Calculated properties

crystal & case & theory & remark & result \\
\hline
oxygen vacancy (V_O) in amorphous indium gallium zinc oxide with In:Ga:Zn = 3:1:1 & E$_F$ at the CBM, referenced to ½O$_2$ & DD-PBE0 & a learned potential made the glass; not checked against measurements & std. dev. over samples of the combined lowest formation energy and long-range migration barrier, charge +2 0.27 eV \\
slab model of the tetragonal HfO$_2$ (110) surface (P42/nmc, free-standing, 6 cation layers) & 3 adsorbed H$_2$O per face per 26 Å² surface unit cell, indices based on a 3.6 × 3.6 × 5.2 Å unit cell & r2SCAN on r2SCAN+rVV10 geometries & the same calculation in r2SCAN+rVV10 missed its lab check & surface energy (mean of both faces, relative to the crystal and free H2O at 0 K) -0.61 J/m2 \\
sinoite (disilicon dinitride oxide) & Fe$_{Si}$ center, charge -2, spin 2, about C1 symmetry, nucleus: Si with 1 O at 1.56 Å and 3 N at 1.74 to 1.75 Å, 3.13 Å from the atom with the most spin & HSE06 hybrid DFT & - & ∫(ρ↑ − ρ↓) dV over the atom's Voronoi cell 0.011 electrons; s-orbital spin population in the atom's PAW sphere 0.002 electrons; local p-channel spin population (PAW-sphere projection) 0.004 electrons; d-projected spin magnetization within the atom's PAW sphere 0.004 electrons \\
surface decomposition of CH$_2$CHCHC* to CHCHCHC* + H* on the Si termination of NbSi$_2$(10-12) & - & r2SCAN+rVV10//rev-vdW-DF2 & the same calculation in rev-vdW-DF2 missed its lab check & E$_{TS}$ − E$_{IS}$, with the adsorbed reactant as initial state 0.79 eV \\
V_O near the a-SiO$_2$/β-Ga$_2$O$_3$(-201) interface & 1.0 Å into the β-Ga2O3 from interface 1, total charge 0, reaction: the O vacancy + H2 → 2 H on its cations & r2SCAN+rVV10 & one path at one site in one model; not checked against measurements & E$_{TS}$ − E$_{IS}$ 1.73 eV; reverse activation energy 1.90 eV; reaction energy ΔE$_r$ (E$_{FS}$ − E$_{IS}$) -0.16 eV \\
bare (110) face of molybdenum & reaction AcOH → C2H3O2* + H* (by C-H scission; AcOH = acetic acid), 1.12 nm² surface unit cell, gas-phase pressure of 10 Pa & transition-state theory on rev-vdW-DF2//r2SCAN+rVV10 & this method missed its lab check on sticking probabilities; assumes that the H is carried off; the adsorbed molecule has a nearly broken bond; with estimated vibrations & base-10 logarithm of the per-site net rate in s⁻¹ at 150 °C, assuming no competing reactions 4.5; base-10 logarithm of the per-site net rate in s⁻¹ at 250 °C, assuming no competing reactions 4.5; base-10 logarithm of the per-site net rate in s⁻¹ at 350 °C, assuming no competing reactions 4.4; base-10 logarithm of the per-site net rate in s⁻¹ at 450 °C, assuming no competing reactions 4.4 \\
gas-phase reaction Hf(NMe2)4(NHMe2) → Hf(NMe2)4 + HNMe2 & - & PBE0-D3(BJ) & - & r(Hf-N), leaving ligand, reactant geometry 2.528 Å; total bond order to the leaving ligand (Wiberg-Mayer analysis) 0.23; relaxed force constant of the breaking bond 53 N/m; Σq_Bader over the atoms of the leaving ligand, reactant state 0.04 e; ΔE$_{elec}$ for dissociation into unrelaxed fragments 98 kJ mol⁻¹ \\
dissociation of [Cu(C$_3$H$_4$N$_2$)(H$_2$O)$_2$]⁺ into [Cu(C$_3$H$_4$N$_2$)(OH)], H$_2$O and H⁺ in water & ligand, in any protonation state: imidazole & DLPNO-CCSD(T)/CBS//B3LYP-D4 plus ωB97M-V/SMD solvation with no outer waters and a literature proton hydration energy & the same calculation in ωB97M-V/SMD missed its lab check; the method's mean absolute error on like measurements is 4.4 log units & acid dissociation constant (pKa) at 25 °C 5.2 \\
an O vacancy holding one H in amorphous In-Ga-Zn oxide (In:Ga:Zn = 5:1:3) & - & DD-PBE0 & a learned potential made the glass; not checked against measurements & site-to-site standard deviation of the H incorporation energy into the vacancy from H$_2$ gas, per H, q = 0 (empty) and q = +1 (filled), E$_F$ at the CBM 0.33 eV; site-to-site standard deviation of the H incorporation energy into the vacancy from H$_2$ gas, per H, q = +2 (empty) and q = +1 (filled), E$_F$ at the CBM 0.27 eV \\
non-crystalline W$_{65}$P$_{35}$ & structure obtained by quenching the liquid & LDA on PBEsol geometries & a learned potential made the glass & Fermi-level density of states 0.56 states/(eV atom) \\
rutile (titanium dioxide) & Fe$_{Ti}$ center, charge +2, spin 2, about Cs symmetry, nucleus: O with 1 Fe at 1.90 Å and 2 Ti at 1.95 to 2.00 Å, 1.9 Å from the atom with the most spin, mean of 2 alike & HSE06 hybrid DFT & - & local p-channel spin population (PAW-sphere projection) 0.033 electrons \\
an O vacancy near the interface of amorphous HfO2 on amorphous SiO2 & 0.3 Å into the amorphous HfO2 from interface 1, total charge +2, reaction: H in the O vacancy + H on a nearby anion → the vacancy + H2 & r2SCAN meta-GGA & one path at one site in one model; may include a change elsewhere in the stack; not checked against measurements & E$_{TS}$ − E$_{IS}$ 2.00 eV; reverse activation energy 1.64 eV; reaction energy ΔE$_r$ (E$_{FS}$ − E$_{IS}$) 0.37 eV \\